Sr2AlNbO6 in Fm-3m, Bi substituting for Nb, 1 in 4 | DD-RSH-CAM | theoretical largest gap near EF 5.220 eV | theoretical energy gap between occupied and unoccupied states 5.220 eV
P3RbZn4 in R-3m, rhombohedral, Si at the P position (4-fold site), 1 in 12 | DFT-HSE06 (remark: doubtful) | theoretical largest gap near EF 0.662 eV | net spin magnetisation per cell 0.000 μ_B | maximum atom-resolved spin moment 0.000 μ_B
CaMgSc4O8 in R3m, Ti substituting for Sc (4-fold site), 1 in 16 | DD-r2SCANH (remark: doubtful) | theoretical largest gap near EF 3.491 eV | theoretical energy gap between occupied and unoccupied states 3.491 eV
Ag2BeSiTe4 in I-4, tetragonal, Sn at the Si position, 1 in 4 | HSEsol | theoretical largest gap near EF 1.371 eV | theoretical energy gap between occupied and unoccupied states 1.371 eV
HfSn2PtS8 in P3m1, neutral Sn vacancy (site 1 of 2), 36-atom cell | DFT-HSE06 | theoretical largest gap near EF 0.752 eV | theoretical energy gap between occupied and unoccupied states 0.752 eV
In2PAs in Cm, neutral As-on-In antisite (site 2 of 4), 32-atom cell | DFT-r2SCAN | theoretical largest gap near EF 0.339 eV | theoretical energy gap between occupied and unoccupied states 0.339 eV
melilite-type CuO7Si2Sr2 | vdW-DF-C09 | theoretical largest gap near EF 2.446 eV | theoretical energy gap between occupied and unoccupied states 0.152 eV
S3Ti in P21/m, monoclinic, Mn at the S position (site 1 of 3), 1 in 24 | DFT-HSE06 (remark: doubtful) | theoretical largest gap near EF 0.699 eV; vs measured: undoped S3Ti (P21/m): band gap 1.3 eV